Calculations on orthorhombic Be1 Se2 Te2 Zn3 in Pmm2 with HSE06 yield a calculated band gap of 2.34 eV. Calculations on Li4RaSb2 in R-3m (+0.5% biaxial strain in the (0001) plane) with HSEsol yield a calculated band gap of 1.00 eV.